Calculated properties

| Crystal | System | Functional | Remark | s-projected atomic spin population (PAW sphere) [electrons] | p contribution to the atom's net spin in its projector augmented-wave (PAW) sphere [electrons] | Spin-up minus spin-down d occupation in the atom's PAW sphere [electrons] |
|---|---|---|---|---|---|---|
| amorphous InGaZnO4 (cooled at 3 K/ps) | In atom (neighbours O at 2.09, 2.19, 2.20 and 2.34 Å; H at 2.02 Å; nearest metal Ga at 3.07 Å; 2.02 Å from the defect) with the most spin in its sphere at an O vacancy with one H 4.1 Å away (charge 0; as H on metal; the missing O was bonded to 1 In, 1 Ga and 1 Zn; the metals nearest to the vacant site are In at 2.2 Å, Zn at 2.3 Å, In at 2.5 Å, Zn at 2.5 Å and Zn at 3.2 Å) | HSE06 on r2SCAN geometries | a learned potential made the glass; the structure isn't a minimum in HSE06; it may ionize in a larger cell; this form is never the stable one in HSE06 | 0.087 | 0.049 | 0.007 |